{"compound": "HZO", "space_group": "Pc, No. 7", "system": "O_i, net spin moment: 0 μB for charge 0, 1 μB for charge -1", "method": "r2SCAN", "remark": "one charge is never the lowest (negative U); this method missed its lab check", "trap level Et − Ev (0/−1) [eV]": 1.85, "trap depth Ec − Et (0/−1) [eV]": 2.62}